Simulation summary

Compound	Symmetry	Case	Method	Result
orthorhombic Ru7IrO16	Immm	Ir 4f core level, reference: iridium, in space group 225	r2SCAN	Fermi-referenced EB 61.44 eV; core-level shift (CLS) 0.64 eV; initial-state CLS 0.51 eV; final-state relaxation component of ΔBE 0.13 eV
orthorhombic NaCdPO4	Pnma	at T = 600 K	r2SCAN	100 × F_cubic/F_harmonic at classical thermal displacements 20; four-phonon percentage of the total scattering rate of heat-carrying phonons 18; percent of lattice heat conduction due to interband phonon tunneling 32
monoclinic Ag3BiSe4	C2/m	-	r2SCAN	heat of formation -0.19 eV/atom
LaYZn2As2O2	P4mm	-	r2SCAN	wavenumber of the highest-lying longitudinal polar phonon 544 cm-1